We ran HSE06 + transition-state theory with a kT/h prefactor on a C dangling bond (backed by three Si, a C adatom over a second-layer C) near the interface of nitrided SiO2 on the polar faces of 4H-SiC (0.5 Å into the amorphous SiO2 from interface 1, the Si face, (0001), of 4H-SiC against nitrided SiO2, total charge +1, reaction: C-H + H in a bond of the channel → bare C + H2) (remark: one path at one site in one model; the bonds that change differ from those named; an end point may not be fully relaxed; more than one step, with one saddle converged; this method missed its lab check) and found that its log10 k_f (k_f in s⁻¹, ZPE-corrected) at 125 °C is -1.7 and its log10 k_f (k_f in s⁻¹, ZPE-corrected) at 400 °C is 4.5.
We ran r²SCAN+rVV10 + transition-state theory with a kT/h prefactor on a Si dangling bond (backed by three Si, a centre of the Pb family) near the interface of SiO2 layer on Si(110) (0.7 Å into the Si from interface 2, total charge 0, reaction: Si• + H2 → Si-H + H) (remark: one path at one site in one model; the released atom ends up bonded, not free; the same calculation in HSE06 missed its lab check) and found that its log10 k_f (k_f in s⁻¹, ZPE-corrected) at 125 °C is 2.1, its log10 k_f (k_f in s⁻¹, ZPE-corrected) at 400 °C is 6.7, its log10 of the backward rate constant in s⁻¹, including ZPE correction, at 125 °C is 6.5 and its log10 of the backward rate constant in s⁻¹, including ZPE correction, at 400 °C is 9.4.